First-principles data

Formula	Space group	experimental value	Theory	Result
Ni<sub>2</sub>K<sub>3</sub>Cl<sub>2</sub>F<sub>5</sub>	I4/mmm, No. 139	-	r2SCAN linear response, Monte Carlo	Néel temperature by linear response 160 K
pyrite-type SnO2	Pa-3	SnO2 (P42/mnm): cohesive energy 1381.1 kJ/mol (atomisation enthalpy at 298 K); SnO2 (cassiterite, P42/mnm): density 6.9 g/cm³ (average for mineral)	r2SCAN+rVV10	density 7.60 g/cm³; energy above competing phases 84 meV/atom; cohesive energy 4.92 eV/atom